the gas-phase dissociative ionization e⁻ + TaCl4(OSiMe3) → TaCl3(OSiMe3)⁺ + Cl + 2 e⁻
functional: B2GP-PLYP-D3(BJ)//ωB97X-D3(BJ)
remark: not checked against measurements
thermochemical threshold energy at 0 K: 10.10 eV

bare RuAl(110), Br atom (bonded to 2 Ru of the surface) of reacted TiBr4 (split into Br3Ti (on Al and Ru) and Br (on Ru)), coverage 1.00 per nm²
functional: RPBE ΔSCF on r2SCAN+rVV10 geometries
remark: not checked against measurements; other products may be lower
core-level Br 3d5/2 binding-energy shift (relative to Br bonded to Ti in gaseous TiBr4, after adding the adsorbate-free surface's work function): -2.36 eV

Si-I, substitutional Re atom (Re_{Si})
functional: r²SCAN
remark: may be far off, from a poor partition
Bader charge of the Re atom (defect charge +1): -0.97 e
Bader charge of the Re atom (defect charge 0): -1.06 e
Bader charge of the Re atom (defect charge -1): -1.34 e

elementary step acac* → CH3C(O)CHC(CH2)O* + H* on CoAl(110) terminated by both Al and Co, acac: acetylacetonate
functional: rev-vdW-DF2
C-H distance in the transition state (breaking bond): 1.50 Å
magnitude of the transition state's imaginary frequency (rigid slab): 813 cm-1
net Bader charge on the adsorbate in the transition state: -1.98 e
zero-point correction to the forward barrier: -0.12 eV